First-principles data

compound	space group	case	functional	result	expt.
orthorhombic Hf3SiC	No. 63	-	r²SCAN	cell length a 3.420 Å; b-axis lattice constant 11.03 Å; lattice constant c 8.664 Å; calculated density 11.70 g/cm3; average nearest-neighbor distance 2.360 Å; shortest Hf–neighbor distance in the first coordination shell 2.254 Å	-
orthorhombic Pd-Au-Bi compound Pd5AuBi4	No. 71	pressure: 6 GPa	r²SCAN	cell length a 3.808 Å; b-axis lattice constant 8.691 Å; lattice constant c 12.24 Å; calculated density 12.83 g/cm3; average nearest-neighbor distance 2.772 Å; shortest Pd–neighbor distance in the first coordination shell 2.715 Å	-
trigonal SiSe2	No. 164	-3% strain applied along the [11-20] axis	HSE06+D3	cell length a 3.448 Å; lattice constant c 6.277 Å; calculated density 4.870 g/cm3; average nearest-neighbor distance 2.416 Å; shortest Se–neighbor distance in the first coordination shell 2.416 Å; largest Se–ligand distance in the first coordination shell 2.460 Å	unstrained SiSe2 (Ibam): density = 3.65 g/cm³
Na3LiO4	Amm2	-	HSE	cell length a 3.960 Å; b-axis lattice constant 7.865 Å; lattice constant c 7.166 Å; calculated density 2.082 g/cm3; average nearest-neighbor distance 1.822 Å	-